Computed values

Ag2ZnSiS2Te2 (Cm) by DFT-HSE06 => mass density 5.184 g/cm^3, average nearest-neighbor distance 2.375 Å, cell parameter a 12.51 Å, unit-cell parameter b 8.033 Å, c 8.015 Å, interaxial angle β in the conventional cell 90.88 °
Al3Ga2B3P8 (P-6m2) by r2SCAN+D3(BJ) => mass density 3.068 g/cm^3, average nearest-neighbor distance 2.177 Å, cell parameter a 3.513 Å, c 25.35 Å, ⟨d⟩ from the P site to its 3 NNs 2.199 Å
MoSnSSe3 (Cm) by r2SCAN+rVV10 => mass density 5.703 g/cm^3, average nearest-neighbor distance 2.487 Å, cell parameter a 13.33 Å, unit-cell parameter b 3.585 Å, c 6.726 Å, interaxial angle β in the conventional cell 118.8 °
CdMg3Ba4 (P4/mmm) by DFT-r2SCAN => mass density 3.733 g/cm^3, average nearest-neighbor distance 3.738 Å, cell parameter a 4.334 Å, c 17.40 Å, ⟨d⟩ from the Cd site to its 8 NNs 3.681 Å
La2PO2 (I4/mmm) by DFT-r2SCAN => mass density 5.438 g/cm^3, average nearest-neighbor distance 2.574 Å, cell parameter a 3.955 Å, c 13.30 Å, ⟨d⟩ from the P site to its 20 NNs 3.728 Å
Pb4SSe2Te (Cccm) by DFT-r2SCAN => mass density 7.884 g/cm^3, average nearest-neighbor distance 3.061 Å, cell parameter a 8.804 Å, unit-cell parameter b 12.45 Å, c 8.810 Å
WPd2Ni2 (C2/m) by DFT-r2SCAN => mass density 12.91 g/cm^3, average nearest-neighbor distance 2.580 Å, cell parameter a 8.289 Å, unit-cell parameter b 3.657 Å, c 5.983 Å, interaxial angle β in the conventional cell 133.2 °
VMo2S6 (C2/m) by rev-vdW-DF2 => mass density 4.484 g/cm^3, average nearest-neighbor distance 2.363 Å, cell parameter a 15.38 Å, unit-cell parameter b 3.165 Å, c 7.103 Å, interaxial angle β in the conventional cell 111.2 °
Ir4FeLa2Si3 (P-4m2) by DFT-PBEsol (remark: not the ground state) => mass density 11.46 g/cm^3, average nearest-neighbor distance 2.575 Å, cell parameter a 4.143 Å, c 10.02 Å, first-shell ⟨d⟩ at the Si site 2.435 Å
GaB5N3As3 (Cm) by DFT-r2SCAN => mass density 4.404 g/cm^3, average nearest-neighbor distance 1.730 Å, cell parameter a 12.60 Å, unit-cell parameter b 2.646 Å, c 8.844 Å, interaxial angle β in the conventional cell 92.68 °
Ba3ZnO4 (Amm2) by DFT-HSE06 => mass density 5.060 g/cm^3, average nearest-neighbor distance 2.276 Å, cell parameter a 4.011 Å, unit-cell parameter b 9.885 Å, c 8.962 Å, ⟨d⟩ from the Zn site to its 4 NNs 2.116 Å
AlFe2Ge (Fmm2), spins alternating (001) planes by DFT-PBEsol => mass density 7.701 g/cm^3, average nearest-neighbor distance 2.426 Å